{"compound": "CoAl2Se4", "space_group": "P-42c", "method": "r2SCAN+rVV10", "cell volume per atom [Å^3/atom]": 23}
{"compound": "Y2ZrGeTe6", "space_group": "P-1", "method": "r2SCAN+rVV10", "formation energy from the elements [eV per atom]": -1.1}
{"compound": "LiMgHf2Ir2AlSn", "space_group": "R3m", "method": "hybrid DFT (HSE06)", "calculated lowest direct bandgap [eV]": 1.88, "calculated E_g (with SOC) [eV]": 1.89}
{"compound": "CoPdGe", "space_group": "Cmcm", "method": "DFT (PBEsol)", "bulk modulus B_0 [GPa]": 184}